hybrid DFT (HSE06) gives Fe₂YO (Imma) (-1.5% strain applied along the [010] axis) a total magnetic moment per atom of 0.03 μ_B/atom. B3PW91 gives La₃NdTe₄Cl₄ (Fmm2) a total magnetic moment per atom of 0.25 μ_B/atom. rev-vdW-DF2 gives AgNiRhCl₆ (P-31m) (with the lattice vectors of KNiRhCl₆) a total magnetic moment per atom of 0.22 μ_B/atom. DFT (LDA) gives Mo₈Co (I4/mmm) a total magnetic moment per atom of 0.24 μ_B/atom. DFT (LDA) gives Mg3Co4Ga (P4/mmm) a total magnetic moment per atom of 0.17 μ_B/atom. DFT (r2SCAN) predicts that Fe3Pt2Pd (P4/mmm) (spins 120° spiral) has a total magnetic moment per atom of 0.00 μ_B/atom. DFT (LDA) gives VCrP₈ (C2) (with the lattice vectors of TiCrP₈) a total magnetic moment per atom of 0.01 μ_B/atom. DFT (r2SCAN) gives WNi₇ (Fm-3m) a total magnetic moment per atom of 0.21 μ_B/atom.